Calculated properties

HSE06 + Boltzmann transport with a constant relaxation time run on Ca₃Ni₇B₂ (R3̄m), r2SCAN-optimized geometry (remark: the same calculation in r2SCAN missed its lab check on Hall coefficients for a constant mean free path; so anisotropic that a polycrystal's value can lie far from the mean) finished: ordinary Hall coefficient for B ∥ a and ωcτ ≪ 1 at 295 K (RH < 0 for electrons) = -18.4 ×10⁻¹⁰ m³/C, normal Hall coefficient at 295 K in a weak magnetic field parallel to c (negative for n-type conduction) = -9.00 ×10⁻¹⁰ m³/C, ordinary Hall coefficient R0 in the weak-field limit at 295 K, averaged over directions (negative for electron-like carriers) = -15.2 ×10⁻¹⁰ m³/C
rev-vdW-DF2//r2SCAN+rVV10 run on fluorinated α-Al2O3(0001), with 15.3 bridging F per nm², after replacing 0.7 O per nm² by 2 F each, reaction O(surface) + F2(g) → 2 F(surface) + 1/2 O2(g), 1.37 nm² cell (remark: not checked against measurements; a rebuilt layer, which a real surface needn't reach) finished: average reaction energy from zero to this coverage = -3.15 eV
scalar-relativistic r2SCAN run on an isolated pair of neutral Rh and Bi atoms, lowest electronic state found, the interaction energy over the bare nuclei's repulsion (remark: not checked against measurements; lacks spin-orbit coupling, which matters here) finished: φ(r = 1.2 Å) = 0.00301, φ(r = 1.3 Å) = 0.00211, φ(r = 1.4 Å) = 0.00147, φ(r = 1.5 Å) = 0.000997, φ(r = 1.6 Å) = 0.000651, φ(r = 1.8 Å) = 0.000228
transition-state theory on RPBE//r2SCAN+rVV10 run on clean Si(111)-2×2 with adatoms, reaction Si2H6(g) → Si2H5* + H* (dissociative adsorption; Si2H5 goes to the Si rest atom and H to the Si adatom) at an adatom and the nearest rest atom (bare Si and bare Si), 1.54 nm² cell (remark: r2SCAN+rVV10 missed its lab check on barriers; a lower path may exist) finished: log10 of the number of barrier crossings per second per free site from the gas at 1 Torr, 400 °C = -5.0, log10 of the number of barrier crossings per second per free site from the gas at 1 Torr, 600 °C = -3.3, log10 of the number of barrier crossings per second per free site from the gas at 1 Torr, 800 °C = -2.2, log10 of the number of barrier crossings per second per free site from the gas at 1 Torr, 1000 °C = -1.4
GGA-PBEsol run on Pca2₁ ZrO₂ with 18.8% Yb on cation sites, compensated by vacancies on 4.69% of O sites, 0 GPa, Zr₂₆Yb₆O₆₁ quasirandom supercell, single configuration, single domain, 1-axis on the long axis, 3-axis on the polarization vector as defined from cubic fluorite (remark: not checked against measurements; the polar phase is strongly distorted) finished: piezoelectric charge coefficient (d31) = 4.1 pm/V, piezoelectric charge coefficient (d32) = -3.6 pm/V, piezoelectric charge coefficient (d15) = 3.8 pm/V, piezoelectric charge coefficient (d24) = 9.9 pm/V
r2SCAN+rVV10 run on Pca2₁ HfO₂ with 3.12% Mg on cation sites, compensated by vacancies on 1.56% of O sites, Hf₃₁MgO₆₃ SQS (one configuration), (111) film strained biaxially by +1%, collective polarization reversal, anions crossing the cation planes, Pbcm-mediated (remark: this method missed its lab check; real films switch at far lower fields) finished: forward intrinsic coercive field (maximum-slope estimate from the switching path) = 18.7 MV/cm, Ec (intrinsic, max. path slope, backward) = 17.3 MV/cm
LAK on r2SCAN geometries run on amorphous InGaZnO₄ cooled from the melt at 3 K/ps, O atom (bonded to 1 In and 3 Zn; 3.27 Å from the defect) at an O vacancy holding one H (charge -1; as H on metal; the missing O was bonded to 1 In, 1 Ga and 1 Zn; nearest metals In at 1.7 Å, Ga at 1.8 Å, Zn at 2.1 Å, Zn at 2.8 Å and Ga at 3.1 Å) (remark: such values missed their lab check; a learned potential made the glass; metals trap two of the electrons, and in HSE06 such forms are almost never as stable as charge +1) finished: ¹⁷O quadrupolar coupling constant C_Q = 2.64 MHz
scalar-relativistic ωB97M-V run on single gas-phase pair of neutral As and Ba atoms, lowest state found, referenced to the free atoms (remark: not checked against measurements) finished: interatomic potential energy U(r) at r = 2.2 Å = 0.172 eV, interatomic potential energy U(r) at r = 2.4 Å = -1.066 eV
LAK on r2SCAN geometries run on amorphous Ga₂O₃, Ga atom (neighbours O at 1.82, 1.83 and 1.93 Å; nearest metal Ga at 2.90 Å; 2.63 Å from the defect) with the most spin in its sphere at interstitial H (charge 0; as a hydroxyl; nearest metals Ga at 2.4 Å, Ga at 2.6 Å, Ga at 2.6 Å, Ga at 3.2 Å and Ga at 3.2 Å) (remark: not checked against measurements; a learned potential made the glass; the isotropic part lacks core polarization; this form is never the stable one in HSE06) finished: ⁶⁹Ga isotropic hyperfine coupling constant = 2463 MHz, smallest-magnitude principal component of the ⁶⁹Ga HFC tensor = 2386 MHz, ⁶⁹Ga hyperfine principal value (intermediate in magnitude) = 2388 MHz, principal ⁶⁹Ga HFCC (largest in magnitude) = 2614 MHz
BEEF-vdW on rescaled rev-vdW-DF2 geometries run on Sb_Mo defect 0.6 Å beneath the Si-terminated (110) surface of Mo₃Si, Sb displaced from the lattice site after relaxation (remark: the same calculation in rev-vdW-DF2 missed its lab check on pure metals) finished: Sb-on-Mo defect formation energy E_f (chemical potentials: gas-phase SbH₃ − 3/2 H₂ for Sb, elemental solid for Mo) = -0.72 eV, segregation energy ΔE_seg referenced to a like site 4.1 Å beneath the surface (negative values favour this site) = -2.38 eV
LAK + Landauer transport run on Σ3 (112)[11̄0] symmetric tilt grain boundary of CsCl-structured RuAl with substitutional Mg on Ru sites, with 2.29 solute atoms per square nanometre (remark: the same calculation in r2SCAN missed its lab check on pure metals' clean boundaries; the solute changed the boundary's structure; may not be converged) finished: ΔγGB (specific resistance change from the clean GB) = 0.532 fΩ m², AR = 1.23 fΩ m², R̄ = 62.7 %, ballistic Landauer conductance per unit area = 0.5099 ×10¹⁵ S/m²
r2SCAN+rVV10 run on initially bare Si0.5Ge0.5(100), with buckled dimers (p(2×2)), after adsorbing 13.1 Br per nm², reaction 1/2 Br2(g) → Br(surface), 1.23 nm² cell (remark: this method missed its lab check on metals; a rebuilt layer, which a real surface needn't reach; one random arrangement of the alloy) finished: average reaction energy from zero to this coverage = -1.63 eV, incremental reaction energy, averaged from 9.8 per nm² up to this coverage = -1.30 eV